Within HSE06, Nb on Si's site in α-quartz SiO2 (space group P3221) (in its lowest form at each charge) (remark: the supercell may bias an open shell's anisotropy; not checked against measurements) is found to have a change in formation energy at a hydrostatic volume change of -1.5% (charge -1, Fermi level at the valence band top) of 68 meV, a change in formation energy at a hydrostatic volume change of +1.5% (charge -1, Fermi level at the valence band top) of -68 meV, a change in formation energy at -2% biaxial strain in the (001) plane (charge -1, Fermi level at the valence band top) of 155 meV, a change in formation energy at +2% biaxial strain in the (001) plane (charge -1, Fermi level at the valence band top) of -200 meV, a change in formation energy at -1% strain under uniaxial stress along [100] in the most favourable orientation (charge -1, Fermi level at the valence band top) of 7 meV and a change in formation energy at +1% strain under uniaxial stress along [100] in the most favourable orientation (charge -1, Fermi level at the valence band top) of -72 meV.
Within PBEsol, the point defect Mn_Al in CsCl-type nickel monoaluminide (remark: not checked against measurements) is found to have a change in formation energy at a hydrostatic volume change of -1.5% of -3 meV, a change in formation energy at a hydrostatic volume change of +1.5% of 2 meV, a change in formation energy at -2% biaxial strain in the (001) plane of -20 meV, a change in formation energy at +2% biaxial strain in the (001) plane of -9 meV, a change in formation energy at -1% strain under uniaxial stress along [100] of -1 meV and a change in formation energy at +1% strain under uniaxial stress along [100] of -1 meV.
Within HSE06, the C_O–C_O complex in baddeleyite (zirconium oxide) (in its lowest form at each charge) (remark: the supercell may bias an open shell's anisotropy; not checked against measurements) is found to have a change in formation energy at a hydrostatic volume change of -1.5% (charge +1, Fermi level at the valence band top) of 36 meV, a change in formation energy at -2% biaxial strain in the (001) plane (charge +1, Fermi level at the valence band top) of 86 meV, a change in formation energy at +2% biaxial strain in the (001) plane (charge +1, Fermi level at the valence band top) of -142 meV, a change in formation energy at -1% strain under uniaxial stress along [100] (charge +1, Fermi level at the valence band top) of 32 meV and a change in formation energy at +1% strain under uniaxial stress along [100] (charge +1, Fermi level at the valence band top) of -39 meV.
Within HSE06, the F_N–H_i complex in gallium(III) nitride (in its lowest form at each charge) (remark: the pair may not be bound; not checked against measurements) is found to have a change in formation energy at a hydrostatic volume change of -1.5% (charge +3, Fermi level at the valence band top) of 246 meV, a change in formation energy at a hydrostatic volume change of +1.5% (charge +3, Fermi level at the valence band top) of -249 meV, a change in formation energy at -2% biaxial strain in the (001) plane (charge +3, Fermi level at the valence band top) of 645 meV, a change in formation energy at +2% biaxial strain in the (001) plane (charge +3, Fermi level at the valence band top) of -301 meV, a change in formation energy at -1% strain under uniaxial stress along [100] in the most favourable orientation (charge +3, Fermi level at the valence band top) of 210 meV and a change in formation energy at +1% strain under uniaxial stress along [100] in the most favourable orientation (charge +3, Fermi level at the valence band top) of -24 meV.
Mn on Y's site in C-type Y2O3 (in its lowest form at each charge) was studied in HSE06 (remark: the supercell may bias an open shell's anisotropy; not checked against measurements), where its change in formation energy at a hydrostatic volume change of -1.5% (charge 0) equals -157 meV, its change in formation energy at a hydrostatic volume change of +1.5% (charge 0) equals 146 meV, its change in formation energy at -2% biaxial strain in the (001) plane in the most favourable orientation (charge 0) equals -292 meV, its change in formation energy at +2% biaxial strain in the (001) plane in the most favourable orientation (charge 0) equals 66 meV, its change in formation energy at -1% strain under uniaxial stress along [110] in the most favourable orientation (charge 0) equals -110 meV and its change in formation energy at +1% strain under uniaxial stress along [110] in the most favourable orientation (charge 0) equals 2 meV.
Within HSE06, Pd on Hf's site in monoclinic HfO2 (space group P21/c) (in its lowest form at each charge) (remark: not checked against measurements) is found to have a change in formation energy at a hydrostatic volume change of -1.5% (charge -2, Fermi level at the valence band top) of 109 meV, a change in formation energy at a hydrostatic volume change of +1.5% (charge -2, Fermi level at the valence band top) of -102 meV, a change in formation energy at -2% biaxial strain in the (001) plane (charge -2, Fermi level at the valence band top) of 490 meV, a change in formation energy at +2% biaxial strain in the (001) plane (charge -2, Fermi level at the valence band top) of -371 meV, a change in formation energy at -1% strain under uniaxial stress along [100] (charge -2, Fermi level at the valence band top) of 76 meV and a change in formation energy at +1% strain under uniaxial stress along [100] (charge -2, Fermi level at the valence band top) of -86 meV.
The O_N–N_i complex in aluminium nitride (in its lowest form at each charge) was studied in HSE06 (remark: not checked against measurements), where its change in formation energy at a hydrostatic volume change of -1.5% (charge 0) equals 187 meV, its change in formation energy at a hydrostatic volume change of +1.5% (charge 0) equals -182 meV, its change in formation energy at -2% biaxial strain in the (001) plane (charge 0) equals 158 meV, its change in formation energy at +2% biaxial strain in the (001) plane (charge 0) equals -263 meV, its change in formation energy at -1% strain under uniaxial stress along [100] in the most favourable orientation (charge 0) equals 1 meV and its change in formation energy at +1% strain under uniaxial stress along [100] in the most favourable orientation (charge 0) equals -52 meV.
The point defect Cr_Si in disilicon dinitride oxide (space group Cmc2_1) (in its lowest form at each charge) was studied in HSE06 (remark: the supercell may bias an open shell's anisotropy; not checked against measurements), where its change in formation energy at a hydrostatic volume change of -1.5% (charge -1, Fermi level at the valence band top) equals 141 meV, its change in formation energy at a hydrostatic volume change of +1.5% (charge -1, Fermi level at the valence band top) equals -145 meV, its change in formation energy at -2% biaxial strain in the (001) plane (charge -1, Fermi level at the valence band top) equals 332 meV, its change in formation energy at +2% biaxial strain in the (001) plane (charge -1, Fermi level at the valence band top) equals -405 meV, its change in formation energy at -1% strain under uniaxial stress along [100] (charge -1, Fermi level at the valence band top) equals 97 meV and its change in formation energy at +1% strain under uniaxial stress along [100] (charge -1, Fermi level at the valence band top) equals -111 meV.
The O_As–V_Ga complex in gallium(III) arsenide (in its lowest form at each charge) was studied in HSE06, where its change in formation energy at a hydrostatic volume change of -1.5% (charge -2, Fermi level at the valence band top) equals -226 meV, its change in formation energy at a hydrostatic volume change of +1.5% (charge -2, Fermi level at the valence band top) equals 201 meV, its change in formation energy at -2% biaxial strain in the (001) plane in the most favourable orientation (charge -2, Fermi level at the valence band top) equals -550 meV, its change in formation energy at +2% biaxial strain in the (001) plane in the most favourable orientation (charge -2, Fermi level at the valence band top) equals -6 meV, its change in formation energy at -1% strain under uniaxial stress along [110] in the most favourable orientation (charge -2, Fermi level at the valence band top) equals -236 meV and its change in formation energy at +1% strain under uniaxial stress along [110] in the most favourable orientation (charge -2, Fermi level at the valence band top) equals -26 meV.
Within HSE06, the point defect V_O in θ-aluminium oxide (in its lowest form at each charge) (remark: not checked against measurements) is found to have a change in formation energy at a hydrostatic volume change of -1.5% (charge +2, Fermi level at the valence band top) of 31 meV, a change in formation energy at a hydrostatic volume change of +1.5% (charge +2, Fermi level at the valence band top) of -42 meV, a change in formation energy at -2% biaxial strain in the (001) plane (charge +2, Fermi level at the valence band top) of -195 meV, a change in formation energy at +2% biaxial strain in the (001) plane (charge +2, Fermi level at the valence band top) of 82 meV, a change in formation energy at -1% strain under uniaxial stress along [100] (charge +2, Fermi level at the valence band top) of -49 meV and a change in formation energy at +1% strain under uniaxial stress along [100] (charge +2, Fermi level at the valence band top) of 37 meV.
P on In's site in zinc-blende InP (space group F-43m) (in its lowest form at each charge) was studied in HSE06, where its change in formation energy at a hydrostatic volume change of -1.5% (charge +2, Fermi level at the valence band top) equals -85 meV, its change in formation energy at a hydrostatic volume change of +1.5% (charge +2, Fermi level at the valence band top) equals 80 meV, its change in formation energy at -2% biaxial strain in the (001) plane in the most favourable orientation (charge +2, Fermi level at the valence band top) equals 36 meV, its change in formation energy at +2% biaxial strain in the (001) plane in the most favourable orientation (charge +2, Fermi level at the valence band top) equals 345 meV, its change in formation energy at -1% strain under uniaxial stress along [110] in the most favourable orientation (charge +2, Fermi level at the valence band top) equals 76 meV and its change in formation energy at +1% strain under uniaxial stress along [110] in the most favourable orientation (charge +2, Fermi level at the valence band top) equals 88 meV.
The point defect Cd_Au in gold was studied in PBEsol (remark: this method missed its lab check), where its change in formation energy at a hydrostatic volume change of -1.5% equals 30 meV, its change in formation energy at a hydrostatic volume change of +1.5% equals -30 meV, its change in formation energy at -2% biaxial strain in the (111) plane equals 17 meV, its change in formation energy at +2% biaxial strain in the (111) plane equals -32 meV, its change in formation energy at -1% strain under uniaxial stress along [100] equals -1 meV and its change in formation energy at +1% strain under uniaxial stress along [100] equals -3 meV.
The point defect La_Zr in ordered Hf0.5Zr0.5O2 (space group Pc) (an ordered alloy, in its lowest form at each charge) was studied in HSE06 (remark: not checked against measurements), where its change in formation energy at a hydrostatic volume change of -1.5% (charge -1, Fermi level at the valence band top) equals 287 meV, its change in formation energy at a hydrostatic volume change of +1.5% (charge -1, Fermi level at the valence band top) equals -272 meV, its change in formation energy at -2% biaxial strain in the (001) plane (charge -1, Fermi level at the valence band top) equals 510 meV, its change in formation energy at +2% biaxial strain in the (001) plane (charge -1, Fermi level at the valence band top) equals -464 meV, its change in formation energy at -1% strain under uniaxial stress along [100] (charge -1, Fermi level at the valence band top) equals 50 meV and its change in formation energy at +1% strain under uniaxial stress along [100] (charge -1, Fermi level at the valence band top) equals -47 meV.
Within HSE06, the point defect Ta_i in elemental silicon (in its lowest form at each charge) is found to have a change in formation energy at a hydrostatic volume change of -1.5% (charge -1, Fermi level at the valence band top) of 36 meV, a change in formation energy at a hydrostatic volume change of +1.5% (charge -1, Fermi level at the valence band top) of -32 meV, a change in formation energy at -2% biaxial strain in the (001) plane in the most favourable orientation (charge -1, Fermi level at the valence band top) of -34 meV, a change in formation energy at -1% strain under uniaxial stress along [110] in the most favourable orientation (charge -1, Fermi level at the valence band top) of -66 meV and a change in formation energy at +1% strain under uniaxial stress along [110] in the most favourable orientation (charge -1, Fermi level at the valence band top) of -59 meV.
Within HSE06, the point defect Bi_Ga in beta-gallia (in its lowest form at each charge) (remark: not checked against measurements) is found to have a change in formation energy at a hydrostatic volume change of -1.5% (charge +2, Fermi level at the valence band top) of 181 meV, a change in formation energy at a hydrostatic volume change of +1.5% (charge +2, Fermi level at the valence band top) of -181 meV, a change in formation energy at -2% biaxial strain in the (001) plane (charge +2, Fermi level at the valence band top) of 312 meV, a change in formation energy at +2% biaxial strain in the (001) plane (charge +2, Fermi level at the valence band top) of -135 meV, a change in formation energy at -1% strain under uniaxial stress along [100] (charge +2, Fermi level at the valence band top) of 14 meV and a change in formation energy at +1% strain under uniaxial stress along [100] (charge +2, Fermi level at the valence band top) of -14 meV.
Vanadium on a lattice site in iridium was studied in PBEsol (remark: this method missed its lab check), where its change in formation energy at a hydrostatic volume change of -1.5% equals -57 meV, its change in formation energy at a hydrostatic volume change of +1.5% equals 50 meV, its change in formation energy at -2% biaxial strain in the (111) plane equals -130 meV, its change in formation energy at +2% biaxial strain in the (111) plane equals 84 meV, its change in formation energy at -1% strain under uniaxial stress along [100] equals -18 meV and its change in formation energy at +1% strain under uniaxial stress along [100] equals 13 meV.